amorphous InGaZnO4 of low density (5.53 g/cm³), O vacancy with one H 2.6 Å away (charge 0; as H on metal; the missing O was bonded to 4 In; the metals nearest to the vacant site are In at 2.1 Å, In at 2.2 Å, In at 2.6 Å, In at 2.7 Å and Ga at 3.6 Å)
functional: HSE06 on r²SCAN geometries
remark: not checked against measurements; a learned potential made the glass; this form is never the stable one in HSE06
standard deviation of the whole ESR pattern from In, Ga and H hyperfine splittings: 302.3 mT
standard deviation of the whole ESR pattern from In, Ga and H hyperfine splittings (without the nucleus that adds most): 66.7 mT
participation ratio of the spin (as a share of a cell of about 170 atoms): 0.038

H transfer from adsorbed Ni(CH2CHCH2) to the Ni/Si-terminated NiSi(010) surface (unit cell with b < a < c) to give Ni(CH2CHCH)* and H*
functional: optB88-vdW//rev-vdW-DF2
remark: this method puts whole depositions too far uphill
reaction energy (each species adsorbed separately): 0.20 eV

(-111) facet of monoclinic HfO2 hydroxylated to 2.3 terminal and 2.3 bridging OH sites per nm², band of the Si-N stretch of N bonded to two C, Hf and Si (mixed with the symmetric Si-C stretch of CH3 bonded to Si; one mode per cell) at the reacting site after the step O-H* + SiMe2(NMe2)2 → O-SiMe2(NMe2)* + HNMe2, 1.3 nm² per periodic cell
functional: rev-vdW-DF2
remark: not checked against measurements; the product may have lower forms
infrared intensity (per cell, field normal to the surface): 11 km/mol

(001) CuCl2 surface, reaction Cu* + PF3(g) → Cu(PF3)* at a top Cu atom (originally bonded to 4 Cl), 1.67 nm² slab cell
functional: rev-vdW-DF2//r²SCAN+rVV10
remark: not checked against measurements; a lower magnetic state may exist; a state may be metastable; its electronic state is in doubt
reaction energy of the ligand's uptake: 0.41 eV

amorphous ternary oxide containing indium and gallium in a mole ratio of 1 to 1, Ga atom (neighbours O at 1.88, 1.93, 1.95, 1.98 and 2.06 Å; nearest metal Ga at 2.93 Å), defect-free, melt-quenched sample 8
functional: LAK ΔSCF on r²SCAN geometries
remark: not checked against measurements; a learned potential made the glass
core-level Ga 2p binding-energy shift (relative to its element's mean in the defect-free film): -0.38 eV

wurtzite AlN in P63mc, O on N's site next to O on N's site, charge -2, C1 symmetry, local vibrational mode: the only one, mainly a stretch of Al-O
functional: HSE06 at r²SCAN's lattice
remark: may lie within the host's longitudinal optical band
harmonic wavenumber: 945 cm-1

F-covered Ir(100) at a coverage of 13.6 F atoms/nm², starting from the clean surface, 1.18 nm² slab cell
functional: RPBE//r²SCAN+rVV10
remark: r2SCAN+rVV10 missed its lab check on level shifts
work function: 7.69 eV
change in work function from the unmodified surface: 2.29 eV

substrate-free ZrO2 film with a thickness of 6 cation layers, cut parallel to the (001) plane of the polar Pca21 crystal, polar axis c, 1×2 cell, with 2 × (OH⁻ added on the positive face and H⁺ added on the negative face), doped with 1 Y for Zr and 1 interstitial H per 53 Å² cell, dopants in the middle layers
functional: r²SCAN+rVV10
remark: not checked against measurements
mean change on doping in the bond vectors of cation layer 1 (counted from the polarization's positive face): 0.04 Å
mean change on doping in the bond vectors of cation layer 2 (counted from the polarization's positive face): 0.08 Å
mean change on doping in the bond vectors of cation layer 3 (counted from the polarization's positive face): 0.13 Å
mean change on doping in the bond vectors of cation layer 4 (counted from the polarization's positive face): 0.21 Å
mean change on doping in the bond vectors of cation layer 5 (counted from the polarization's positive face): 0.32 Å
mean change on doping in the bond vectors of cation layer 6 (counted from the polarization's positive face): 0.24 Å

ZnO, Ag-for-Zn substitution adjacent to a N-for-O substitution, q = 0, S = 1, approximate C1 symmetry
functional: PBEsol on HSE06 geometries
remark: the ground state is unsure
net spin on all the Ag atoms: 0.43 electrons
net spin on all the N atoms: 0.77 electrons
net spin on all the O atoms: 0.59 electrons
net spin on all the Zn atoms: 0.21 electrons

O_N near the SiO2/Si3N4 interface, 0.4 Å into the amorphous Si3N4 from interface 2, at a site bonded to 3 Si, Fermi level at the VBM of amorphous Si3N4, against O2 molecules and N2 molecules
functional: hybrid DFT (HSE06)
remark: one site in one model; not checked against measurements
formation energy (charge +1): -3.71 eV

PtSi in Pnma, off-center Cl on Pt's site
functional: LAK + defect scattering theory
remark: not checked against measurements; the crystal distorts easily, so it may depend on the cell; another form may be the real one
residual resistivity in the dilute limit (averaged over directions): 62.1 μΩ cm per at.%

GaN, Rh-for-Ga substitution, charge 0, spin 1, about C3v symmetry, nucleus: N with 3 Ga at 1.96 Å and 1 Rh at 1.99 Å, 1.99 Å from the atom with the most spin
functional: r²SCAN on HSE06 geometries
quadrupole coupling eQVzz/h of ¹⁴N: 2.23 MHz
net spin on the atom (in its Voronoi cell): 0.012 electrons

amorphous ternary oxide containing indium and zinc in a mole ratio of 2 to 1, O atom (bonded to 2 In and 2 Zn at 2.00 to 2.13 Å), defect-free, melt-quenched sample 8
functional: r²SCAN with semicore states
remark: such values missed their lab check; a learned potential made the glass
quadrupole coupling C_Q of ¹⁷O: -2.63 MHz

water-solvated [Ge(C7H5O3)(OH)3(H2O)] complex, trigonal bipyramidal, singlet, ligand bound by 1 carboxyl O, protonated at phenolic O; ligand, in any protonation state: salicylate
functional: B3LYP-D4/C-PCM with no outer waters
highest harmonic wavenumber: 3800 cm-1

(111)-oriented germanium in which every top surface atom carries one H atom, etch step (*Ge)2Ge(OH)2 + H2O(g) + NH3(g) → (*Ge)Ge(OH)3 + *GeH + NH3(g) (H2O breaking the Ge-Ge back bond, with NH3 as the proton's relay; once the site has reacted with 1 H2O), A_cell = 1.25 nm²
functional: HSE06-D3(BJ)//r²SCAN+rVV10
remark: its k-points omit Γ, so the gap may be too wide
calculated gap of the thin slab with its surface states (before the step): 1.88 eV
highest occupied level of the slab (before the step, relative to vacuum): -5.02 eV
lowest unoccupied level of the slab (before the step, relative to vacuum): -3.14 eV
calculated gap of the thin slab with its surface states (after the step, with any gaseous product gone): 1.89 eV
highest occupied level of the slab (after the step, with any gaseous product gone, relative to vacuum): -4.93 eV
lowest unoccupied level of the slab (after the step, with any gaseous product gone, relative to vacuum): -3.04 eV

bare Mo(110) surface, ordered monolayer of the thiol C7H8S (R-SH → RS* + ½ H2, R = benzyl)
functional: r²SCAN+rVV10 on rev-vdW-DF2 geometries
remark: this kind of calculation missed its lab check
packing density with the lowest energy per molecule (out of 3.58, 4.09 and 4.77): 3.58 molecules/nm²

amorphous In-Ga-Zn oxide (In:Ga:Zn = 3:1:1), In atom (bonded to 6 O at 2.05 to 2.38 Å), defect-free, quenched sample 8
functional: LAK on r²SCAN geometries
remark: such values missed their lab check, which had only other elements; a learned potential made the glass
quadrupole coupling C_Q of ¹¹⁵In: 180 MHz

CdTe, Ag-for-Cd substitution, N↑ − N↓ equivalent to 1 μB at q = 0 and 0 μB at q = -1
functional: HISS
remark: such values missed their lab check
effective phonon energy (charge 0, along the 0/-1 configuration coordinate): 7 meV
relaxation energy (charge -1, from the geometry of charge 0): 0.11 eV
Huang Rhys factor (charge -1, from the geometry of charge 0): 8.9
effective phonon energy (charge -1, along the 0/-1 configuration coordinate): 9 meV
emission width at 0 K (electron capture at charge 0): 0.09 eV

PH3/Si(111)-(2×2) adatom/rest-atom reconstruction (bare), intact molecule, surface coverage 0.65 nm^-2
functional: r²SCAN+rVV10
remark: the gap nearly closes, so it's sensitive to the cell and method
deformation energy of the surface: 0.69 eV
deformation energy of the adsorbate: 0.19 eV
interaction energy of the deformed adsorbate and surface: -1.49 eV
nonlocal dispersion term of the adsorption energy: -0.16 eV
zero-point energy change on adsorption: 0.09 eV
highest harmonic wavenumber of the adsorbate: 2457 cm-1

Ru in P63/mmc, randomly placed I atoms on Ru sites, 3.1 per 100 lattice sites
functional: r²SCAN on PBEsol geometries
rough share of the projected density of states at the Fermi level (on Ru): 99 %
rough share of the projected density of states at the Fermi level (on I): 1 %

a shorted capacitor of polar (Pca21) Hf0.5Zr0.5O2 (111) between Ru(0001) electrodes, 6 cation planes thick, ordered alloy, hcp Ru strained to fit the film, abrupt single-domain model, polarization counted from cubic fluorite, with Mo in place of all the outermost cations and 1 O added for each outermost cation at its top interface, polarized away from the top interface
functional: RPBE on r²SCAN+rVV10 geometries
remark: not checked against measurements
out-of-plane electric field in the film (negative if it opposes the polarization): -2.5 MV/cm

pristine GaAs(110), O atom (bonded to Ga and As of the surface; accepting an H bond from O) of reacted H2O2 (split into H2O (on Ga) and O (on As and Ga)), θ = 0.74 nm⁻²
functional: r²SCAN ΔSCF on r²SCAN+rVV10 geometries
remark: its lab check passed, but had no case like this; other products may be lower
core-level O 1s binding energy (from the vacuum level of the adsorbate-free surface, calibrated to one measured line): 535.18 eV

m-ZrO2, Ga-for-Zr substitution, in the q = -1 charge state
functional: hybrid DFT (HSE06)
stretching force constant between Ga and O (the 4th nearest O): 0.5 eV/Å²
stretching force constant between Ga and O (the 5th nearest O): -0.4 eV/Å²
stretching force constant between Ga and O (the 6th nearest O): -2.9 eV/Å²

AlAs (F-43m) with Te on 3.12% of the As sites (6.8×10²⁰ cm⁻³), periodic array of neutral dopants, at the undoped r2SCAN lattice, no spin-orbit coupling
functional: HSE06 on r²SCAN geometries
remark: not checked against measurements
Fermi level above the conduction band edge: 0.323 eV

pristine anatase TiO2(101), ordered monolayer of the alcohol C10H5F17O (R-OH → RO* + H*, R = 1H,1H,2H,2H-perfluorodecyl, H* on a surface anion), molecules packed at 2.07 per nm², 2 to a cell
functional: rev-vdW-DF2
remark: not checked against measurements
reaction energy per molecule (from the uncoated surface and the gas, negative if favourable): -1.54 eV
reaction energy per area (from the uncoated surface and the gas, negative if favourable): -3.2 eV/nm²

hydroxylated (101) face of α-cristobalite SiO2 with 4.9 OH nm⁻² present as single silanols, band of the Si-O stretch of OH bonded to Si (the higher in wavenumber of 2 such; one mode per cell) at the reacting site after the step O-H* + HfCp(NMe2)3 → O-Hf(C5H5)(NMe2)2* + HNMe2, 1.6 nm² per periodic cell
functional: r²SCAN+rVV10
remark: not checked against measurements; the product may have lower forms
infrared intensity (per cell, field normal to the surface): 87 km/mol

Si–N bond cleavage by aqueous H2PO4⁻ in the silicon nitride cluster model Si(OH)F2-NHSiH3, with 3 extra explicit water molecules and 1 M etchant, via an associative route
functional: LC-ωPBE-D3(BJ)/SMD//B3LYP-D4
remark: this method missed its lab check
Gibbs energy of the reactant complex relative to the separated reactants (25 °C): 1.6 kJ/mol
Gibbs energy of the first transition state relative to the separated reactants (Si-O forms, 25 °C): 11.9 kJ/mol
Gibbs energy of the first intermediate relative to the separated reactants (adduct, 25 °C): 0.5 kJ/mol
Gibbs energy of the second transition state relative to the separated reactants (H transfer, 25 °C): 15.6 kJ/mol
Gibbs energy of the second intermediate relative to the separated reactants (adduct, 25 °C): -9.4 kJ/mol
Gibbs energy of the third transition state relative to the separated reactants (Si-N breaks, 25 °C): 11.9 kJ/mol

homogeneous gas-phase protolytic reaction between Al(C2H5)2I and HI producing Al(C2H5)I2 and C2H6
functional: transition-state theory with Eckart tunneling on r²SCAN-D4//ωB97X-D3(BJ)
remark: the same calculation in ωB97M-V missed its lab check on rates
log10 of the rate constant in cm³ molecule⁻¹ s⁻¹ (100 °C, high-pressure limit): -12.5
log10 of the rate constant in cm³ molecule⁻¹ s⁻¹ (200 °C, high-pressure limit): -12.7
log10 of the rate constant in cm³ molecule⁻¹ s⁻¹ (300 °C, high-pressure limit): -12.8
log10 of the rate constant in cm³ molecule⁻¹ s⁻¹ (400 °C, high-pressure limit): -12.9

OsAl in Pm-3m, Cu-for-Os substitution, chemical potentials bounded by the elemental phases or spontaneous vacancy formation, competing compounds not considered
functional: optB86b-vdW on r²SCAN geometries
remark: not checked against measurements
solution energy (Os-rich, Cu from bulk Cu): 0.10 eV
solution energy (Al-rich, Cu from bulk Cu): -0.63 eV

BN, recoiling N atom, hexagonal BN structure, bonded to 3 B, 192-atom cell at 0 K, at r2SCAN+rVV10's lattice, kicked along [0 -1 1 0.32], 63° from pointing at a bonded neighbour, on a line that passes 1.2 Å from the B atom 2.6 Å ahead, one trajectory after a recoil of 24.8 eV
functional: HSE06 on r²SCAN geometries
remark: not checked against measurements
energy stored in the relaxed damage: 11.26 eV

vacuum-separated Hf0.5Zr0.5O2 (111) slab containing 2 cation planes and constructed from the nonpolar orthorhombic structure (space group Pbcn), 4.9 x 5.7 x 5.2 Å reference cell for hkl, interleaved Hf and Zr planes, uncovered surfaces
functional: HSE06 on r²SCAN+rVV10 geometries
remark: not checked against measurements; it may have no barrier to the lower form; only metastable
surface energy (mean of both faces): 1.27 J/m²
magnitude of the difference between its faces' vacuum levels: 0.24 eV

an O vacancy with added SH near the interface of amorphous SiO2 on amorphous InGaZnO4, 1.3 Å into the amorphous InGaZnO4 from interface 1
functional: DFT (r2SCAN)
remark: one site in one model; the passivant doesn't stay bonded at the defect; this method missed its lab check
O-H bond length (charge state +5): 1.008 Å
harmonic O-H stretch wavenumber (charge state +5): 2874 cm-1
anharmonic O-H stretch wavenumber (charge state +5): 2384 cm-1
harmonic O-D stretch wavenumber (charge state +5): 2093 cm-1
anharmonic O-D stretch wavenumber (charge state +5): 1844 cm-1